Computed values

tetragonal Ag2Mg6La (space group P4/mmm, tetragonal)
functional: DFT-r2SCAN
intensity reflection coefficient at 450 nm: 80 %
intensity reflection coefficient at 550 nm: 76 %
intensity reflection coefficient at 633 nm: 73 %
intensity reflection coefficient at 650 nm: 74 %

tetragonal Ru4TaTi3 (space group I4/mmm, tetragonal)
functional: DFT-r2SCAN
intensity reflection coefficient at 450 nm: 63 %
intensity reflection coefficient at 550 nm: 57 %
intensity reflection coefficient at 633 nm: 56 %
intensity reflection coefficient at 650 nm: 55 %

orthorhombic Pt6B (space group Fddd, orthorhombic)
functional: DFT-r2SCAN
intensity reflection coefficient at 450 nm: 57 %
intensity reflection coefficient at 550 nm: 64 %
intensity reflection coefficient at 633 nm: 68 %
intensity reflection coefficient at 650 nm: 69 %

tetragonal Ir4Ru4Ni (space group I4/mmm, tetragonal)
functional: DFT-r2SCAN
intensity reflection coefficient at 450 nm: 73 %
intensity reflection coefficient at 550 nm: 76 %
intensity reflection coefficient at 633 nm: 78 %
intensity reflection coefficient at 650 nm: 78 %

orthorhombic Al2GaRu2NiHf3 (space group Amm2, orthorhombic)
functional: DFT-r2SCAN
intensity reflection coefficient at 450 nm: 53 %
intensity reflection coefficient at 550 nm: 50 %
intensity reflection coefficient at 633 nm: 55 %
intensity reflection coefficient at 650 nm: 55 %

cubic Os4LaAs12 (space group Im-3, cubic)
functional: DFT-r2SCAN
intensity reflection coefficient at 450 nm: 48 %
intensity reflection coefficient at 550 nm: 45 %
intensity reflection coefficient at 633 nm: 45 %
intensity reflection coefficient at 650 nm: 46 %

MgAg9Al2 (space group P4/mmm)
functional: DFT-r2SCAN
intensity reflection coefficient at 450 nm: 54 %
intensity reflection coefficient at 550 nm: 75 %
intensity reflection coefficient at 633 nm: 81 %
intensity reflection coefficient at 650 nm: 82 %

tetragonal Re4YSi2 (space group P42/mnm, tetragonal)
functional: DFT-r2SCAN
intensity reflection coefficient at 450 nm: 53 %
intensity reflection coefficient at 550 nm: 48 %
intensity reflection coefficient at 633 nm: 48 %
intensity reflection coefficient at 650 nm: 48 %

orthorhombic In2PtMg (space group Cmcm, orthorhombic)
functional: DFT-r2SCAN
intensity reflection coefficient at 450 nm: 57 %
intensity reflection coefficient at 550 nm: 55 %
intensity reflection coefficient at 633 nm: 56 %
intensity reflection coefficient at 650 nm: 57 %

orthorhombic Nb2TaB4 (space group Immm, orthorhombic)
functional: DFT-r2SCAN
intensity reflection coefficient at 450 nm: 48 %
intensity reflection coefficient at 550 nm: 50 %
intensity reflection coefficient at 633 nm: 53 %
intensity reflection coefficient at 650 nm: 53 %

tetragonal NbSe4 (space group P4/mcc, tetragonal)
functional: DFT-r2SCAN
intensity reflection coefficient at 450 nm: 40 %
intensity reflection coefficient at 550 nm: 36 %
intensity reflection coefficient at 633 nm: 37 %
intensity reflection coefficient at 650 nm: 36 %

Sc4Rh2PtAu (space group R-3m)
functional: DFT-r2SCAN
intensity reflection coefficient at 450 nm: 28 %
intensity reflection coefficient at 550 nm: 45 %
intensity reflection coefficient at 633 nm: 60 %
intensity reflection coefficient at 650 nm: 61 %